Simulation summary

r2SCAN+rVV10 predicts that the reaction Mg-O + H2 → Mg-H + H-O of one molecule with one Mg-O bond in amorphous MgSiO3 network (at one 2.03 Å bond picked as typical, with the attacked Mg bonded to 5 O, and the leaving O to 1 Si and 2 Mg at angles of 121° and 124° to the bond, before the molecule comes) (remark: a learned potential made the glass) has a partial charge of the attacked magnesium from Bader analysis of 1.70 e and a net Bader charge on the departing O of -1.64 e.
r2SCAN+rVV10 gives the reaction Mg-O + NH3 → Mg-NH2 + H-O of one molecule with one Mg-O bond in amorphous CaMgSi2O6 network (at one 2.1 Å bond picked for a low transition state, with the attacked Mg bonded to 5 O, and the leaving O to 1 Si, 2 Mg and 1 Ca at angles of 94°, 96° and 163° to the bond, before the molecule comes) (remark: a learned potential made the glass) a partial charge of the attacked magnesium from Bader analysis of 1.70 e and a net Bader charge on the departing O of -1.62 e.